First-principles data

Y4Sb2Te [I-42d]; r2SCAN+rVV10; n(Y 4d) per atom summed over filled states 2.2; barycentre of the filled part of the Y 4d band referenced to the Fermi energy -2.34 eV; n(Sb 5s) per atom summed over filled states 1.5; barycentre of the filled part of the Sb 5s band referenced to the Fermi energy -9.93 eV; n(Sb 5p) per atom summed over filled states 3.8; barycentre of the filled part of the Sb 5p band referenced to the Fermi energy -3.09 eV
BaLaAu [Cmcm]; r²SCAN; n(Au 5d) per atom summed over filled states 9.7; barycentre of the filled part of the Au 5d band referenced to the Fermi energy -4.53 eV
Nb2Co2Al [P4/mbm]; r²SCAN; n(Nb 4d) per atom summed over filled states 4.4; barycentre of the filled part of the Nb 4d band referenced to the Fermi energy -2.82 eV; n(Co 3d) per atom summed over filled states 7.8; barycentre of the filled part of the Co 3d band referenced to the Fermi energy -2.38 eV; n(Al 3p) per atom summed over filled states 2.3; barycentre of the filled part of the Al 3p band referenced to the Fermi energy -3.30 eV
Mg2Zn3Ge [R-3m]; r²SCAN; n(Zn 3d) per atom summed over filled states 10; barycentre of the filled part of the Zn 3d band referenced to the Fermi energy -7.96 eV; n(Ge 4s) per atom summed over filled states 1.8; barycentre of the filled part of the Ge 4s band referenced to the Fermi energy -8.78 eV; n(Ge 4p) per atom summed over filled states 4.0; barycentre of the filled part of the Ge 4p band referenced to the Fermi energy -3.67 eV
La2PtSi3 [Fmmm]; r²SCAN; n(La 5d) per atom summed over filled states 2.1; barycentre of the filled part of the La 5d band referenced to the Fermi energy -2.47 eV; n(La 4f) per atom summed over filled states 0.2; barycentre of the filled part of the La 4f band referenced to the Fermi energy -2.07 eV; n(Pt 5d) per atom summed over filled states 8.9; barycentre of the filled part of the Pt 5d band referenced to the Fermi energy -3.89 eV
PdPtSb2 [P-3m1]; r²SCAN; n(Sb 5p) per atom summed over filled states 3.2; barycentre of the filled part of the Sb 5p band referenced to the Fermi energy -3.95 eV
MnAu2Cl8 [C2/c]; r2SCAN+U+rVV10; n(Mn 3d) per atom summed over filled states 5.2; manganese 3d band centre (filled states only, valence band top at zero) -2.70 eV; n(Au 5d) per atom summed over filled states 9.0; gold 5d band centre (filled states only, valence band top at zero) -3.99 eV; n(Cl 3p) per atom summed over filled states 5.4; chlorine 3p band centre (filled states only, valence band top at zero) -2.27 eV
Hf2ZrSn [P4/mmm]; r²SCAN; n(Sn 5p) per atom summed over filled states 3.1; barycentre of the filled part of the Sn 5p band referenced to the Fermi energy -3.26 eV
Ca2RhAg [P4/mmm]; r²SCAN; n(Rh 4d) per atom summed over filled states 9.0; barycentre of the filled part of the Rh 4d band referenced to the Fermi energy -1.43 eV; n(Ag 4d) per atom summed over filled states 9.9; barycentre of the filled part of the Ag 4d band referenced to the Fermi energy -5.22 eV
LiBaYO3 [Cmcm]; r²SCAN; n(Ba 5p) per atom summed over filled states 5.9; barium 5p band centre (filled states only, valence band top at zero) -10.81 eV; n(Y 4d) per atom summed over filled states 1.3; yttrium 4d band centre (filled states only, valence band top at zero) -1.78 eV; n(O 2p) per atom summed over filled states 5.2; oxygen 2p band centre (filled states only, valence band top at zero) -1.22 eV
YZr2Al [Cmcm]; r²SCAN; n(Y 4d) per atom summed over filled states 1.9; barycentre of the filled part of the Y 4d band referenced to the Fermi energy -1.19 eV; n(Zr 4d) per atom summed over filled states 3.1; barycentre of the filled part of the Zr 4d band referenced to the Fermi energy -1.21 eV; n(Al 3p) per atom summed over filled states 2.5; barycentre of the filled part of the Al 3p band referenced to the Fermi energy -1.37 eV
CsK2AgI4 [Cmcm]; r2SCAN+rVV10; n(Cs 5p) per atom summed over filled states 6.0; cesium 5p band centre (filled states only, valence band top at zero) -7.48 eV; n(K 3p) per atom summed over filled states 6.0; potassium 3p band centre (filled states only, valence band top at zero) -12.58 eV; n(Ag 4d) per atom summed over filled states 10; silver 4d band centre (filled states only, valence band top at zero) -2.51 eV
Li2GdIO6 [R-3]; r²SCAN; n(Gd 5d) per atom summed over filled states 1.1; gadolinium 5d band centre (filled states only, valence band top at zero) -2.92 eV; n(Gd 4f) per atom summed over filled states 7.1; gadolinium 4f band centre (filled states only, valence band top at zero) -2.29 eV; n(I 5p) per atom summed over filled states 1.4; iodine 5p band centre (filled states only, valence band top at zero) -5.82 eV
Sc8GaC4 [I4/m]; r²SCAN; n(Sc 3d) per atom summed over filled states 1.7; barycentre of the filled part of the Sc 3d band referenced to the Fermi energy -2.03 eV; n(Ga 4s) per atom summed over filled states 1.4; barycentre of the filled part of the Ga 4s band referenced to the Fermi energy -5.85 eV; n(Ga 4p) per atom summed over filled states 2.7; barycentre of the filled part of the Ga 4p band referenced to the Fermi energy -1.53 eV
C9H13NO3 [P21]; r2SCAN+rVV10; n(C 2p) per atom summed over filled states 2.8; carbon 2p band centre (filled states only, valence band top at zero) -5.60 eV; n(H 1s) per atom summed over filled states 0.6; hydrogen 1s band centre (filled states only, valence band top at zero) -6.53 eV; n(O 2p) per atom summed over filled states 4.7; oxygen 2p band centre (filled states only, valence band top at zero) -4.60 eV
LaNi2Ge3 [I4/mmm]; r²SCAN; n(Ge 4s) per atom summed over filled states 1.4; barycentre of the filled part of the Ge 4s band referenced to the Fermi energy -8.76 eV; n(Ge 4p) per atom summed over filled states 2.8; barycentre of the filled part of the Ge 4p band referenced to the Fermi energy -3.26 eV